At the r2SCAN level, a Ga atom (bonded to 4 O; 3.98 Å from the defect) at an O vacancy holding two H (charge +2; as one H on metal and a hydroxyl; the missing O was bonded to 1 Ga and 2 Zn; nearest metals Ga at 2.1 Å, Zn at 2.2 Å, Zn at 2.5 Å, Zn at 3.3 Å and Ga at 3.9 Å) in reduced-density amorphous InGaZnO4 (ρ = 5.53 g cm⁻³) (remark: not checked against measurements; a learned potential made the glass; without the cell's charged background, about 0.2 eV higher per unit of positive charge; with the core hole its sign may differ) shows an initial-state chemical shift of the Ga 1s binding energy from its mean in the defect-free film of -0.47 eV and an initial-state Ga 1s core-level shift (CLS) from the same atom's binding energy in the pristine structure of -0.12 eV.